formula	space group	system	theory	remark	result	expt.
Cd2HgZnSe4	Amm2, no. 38	-	DFT (LDA)	-	mean atomic volume 26.2 Å³ per atom	-
K2HgSiS2Se2	C2	-	DFT-r2SCAN	-	electron effective mass 0.24 m0	-
Ba2CeRuO6	Fm-3m, no. 225	-	DFT-PBEsol	-	mean atomic volume 14.6 Å³ per atom	-
BeSe	P42/mnm	-1% uniaxial strain along [001]	DFT-HSE06	-	theoretical min. direct gap 4.425 eV; total energy per atom referenced to zero strain 0.845 meV atom⁻¹; uniaxial stress (tension positive) -1.473 GPa	unstrained BeSe (zincblende, F-43m): smallest direct gap 5.5 eV (direct gap at zone centre)
AlB2-type vanadium diboride	P6/mmm, no. 191	uniaxial strain ∥ [0001]: +3%	DFT-r2SCAN	-	lattice parameter along the a axis 2.973 Å; lattice constant c 3.105 Å; D_calc 5.071 g/cc; average nearest-neighbor distance 1.916 Å; minimum first-shell coordination distance d_min of B 1.716 Å; maximum first-shell B–neighbour separation r_max 1.716 Å	unstrained VB2 (AlB2 type, P6/mmm): a = 2.998, c = 3.057 Å; unstrained VB2 (hexagonal, P6/mmm): density 5.1 g/cm³ (theoretical density)
Sr2ScLaIr	P4/mmm, no. 123	-	WC	-	density of states within about 0.2 eV of the Fermi energy 1.425 states/eV per atom	-
Ba2AlAu	Amm2, no. 38	-	DFT-PBEsol	-	E_form -0.43 eV atom⁻¹	-
nickel dioxide (NiO2)	P63mc, no. 186	(0001)-plane biaxial strain: +1.5%	r2SCAN+D3(BJ)	-	minimum optical phonon frequency ω_min at the Γ point (imaginary modes negative) 37.38 1/cm	-
Cu2In	P4/nmm, no. 129	-	MS1	-	density of states within about 0.2 eV of the Fermi energy 0.364 states/eV per atom	-
LaRuRh2B	P4/mmm, no. 123	lattice fixed to that of ScRuRh2B	HSE12+SOC	-	theoretical energy gap 0.00 eV	-
alpha-cristobalite silica	P41212, no. 92	uniaxial strain ∥ [001]: +1%	DFT-PBEsol	-	theoretical energy gap 5.57 eV	unstrained SiO2 (hexagonal, P3121): band gap 8.9 eV (direct)
Ti4PdAg3	P4/mmm, no. 123	lattice fixed to that of Sc4PdAg3	DFT-HSE06	-	density of states within about 0.2 eV of the Fermi energy 0.519 states/eV per atom; spin polarization near E_F -3.98 %; highest spin moment of any atom 1.325 μB	-
Rh3Ni2	C2/m, no. 12	-	DFT-r2SCAN	-	E_form 0.05 eV atom⁻¹	-
SrYAl4	F-43m	+1% biaxial strain in the (110) plane	DFT-HSE06	-	minimum optical phonon frequency ω_min at the Γ point (imaginary modes negative) 137.8 1/cm	-
HfZr2C3	P3m1, no. 156	(0001)-plane biaxial strain: +1.6%	DFT-HSE06	-	theoretical min. direct gap 0.902 eV; total energy per atom referenced to zero strain 6.320 meV atom⁻¹; average in-plane normal stress (+ tensile, − compressive) 3.840 GPa	-
KNaBa2Br6	R3, no. 146	-	DFT-PBEsol	doubtful	hole effective mass m_h* harmonically averaged over directions 1.426 m0	-
Zr6GaSb	Pm-3, no. 200	-	mBEEF	-	mean atomic volume 21.2 Å³ per atom	-
AuAs	Cmcm, no. 63	lattice fixed to that of AuSb	DFT-PBEsol	-	density of states within about 0.2 eV of the Fermi energy 0.451 states/eV per atom; mean Fermi speed 5.778 10⁵ m/s; ħω_p (directional average) 4.616 eV; orientation-averaged ρλ product 18.00 10⁻¹⁶ Ω m²	-
Mg6SSe2Te3	Pm, no. 6	-	DFT-r2SCAN	-	electron effective mass 0.25 m0	-
YTiSi	P4/nmm, no. 129	-	DFT-PBEsol	-	mean atomic volume 20.0 Å³ per atom	-
ZrHfNiSi3	Amm2, no. 38	lattice fixed to that of ZrTiNiSi3	DFT-PBEsol	-	minimum optical phonon frequency ω_min at the Γ point (imaginary modes negative) 130.8 1/cm	-
Pd4InGaAl4	C2/m, no. 12	-	HISS	-	mean atomic volume 16.6 Å³ per atom	-
K4Li4Te3Se	Pm, no. 6	-	DFT-PBEsol	-	hole effective mass m_h* harmonically averaged over directions 0.622 m0; G_VRH 14.91 GPa; VRH Young's modulus 36.69 GPa; ω_max(Γ) of the simulation cell 311.6 1/cm; energy of mixing ΔE_mix (reference states: KLiTe and KLiSe, both in space group Pnma) 8.089 meV atom⁻¹; ν_H 0.231	-
Hf2Nb3V3S12	P1	-	DFT-r2SCAN	-	mean atomic volume 20.5 Å³ per atom	-